{"compound": "bilayer of HfSSe (S-Hf-Se from the bottom) on GaSe midway between AbbA BcA and AbbA CaB stacking", "system": "stacking listed bottom to top, anions in uppercase, layers strained to a common in-plane lattice constant", "method": "optB86b-vdW", "remark": "not checked against measurements; sensitive to the choice of valence shells", "stacking energy relative to AbbA BcA [meV per unit cell]": 19.12, "van der Waals gap (distance between facing atomic planes) [angstrom]": 3.232}